DFT results

r2SCAN+rVV10 gives a Hf dopant on a Cd site in cubic ordered Mg0.75Cd0.25Te [P-43m, no. 215] (alloy with an ordered atomic arrangement) a Bader charge of the Hf atom in charge state +2 of 1.87 e, a Bader charge of the Hf atom in charge state +1 of 1.60 e and a Bader charge of the Hf atom in charge state 0 of 1.28 e.

r2SCAN+rVV10 gives a Hf dopant on a Pb site in galena (lead(II) sulfide) [Fm-3m, no. 225] a Bader charge of the Hf atom in charge state +2 of 2.25 e.

r2SCAN+rVV10 gives a top Hf atom (originally bonded to 6 F; already out on the surface, 6.3 Å from its lattice site) carrying 2 CH3COO (the surface has 2 F fewer) on fluorinated (-111)-oriented slab of monoclinic HfO2 with 18.3 × 10¹⁴ fluorine atoms per cm² (with surface reconstruction, 1.31 nm² surface cell) (remark: the surface has many rebuilt forms, and lower ones may exist; the surface is metastable, as it has a lower form) a QTAIM charge of the Hf atom of 2.81 e, a total ligand charge by Bader partitioning of -1.28 e, an outward displacement of the Hf atom of -1.37 Å, a length of the shortest bond between Hf and a surface atom of 2.06 Å and a number of unbroken bonds between the Hf atom and the surface of 3.

r2SCAN+rVV10 predicts that a Hf dopant on an Al site in cubic ordered AlSb0.75As0.25 [P-43m, no. 215] (alloy with an ordered atomic arrangement) has a Bader charge of the Hf atom in charge state +1 of 1.69 e.